compound; space group; case; theory; result
NbVO4; P-42_1m, No. 113; (100) face, 9.4 Å slab; PBEsol; magnetic moment 0.3 μB/atom
MgCa2S3; Immm, No. 71; -; WC; volume 21 Å³/atom
Zn2ZrSc; Fm-3m, No. 225; point defect Zr_{Sc}⁰, relative to the pure elements, supercell of 32 atoms; MACE-MPA-0 (machine-learned potential); formation energy 0.1 eV
Rb2TeO2F4; -; (110) surface slab, approximately 10 Å in thickness, {10-10}-oriented with respect to the parent hexagonal axes; LDA; ionization potential 6.1 eV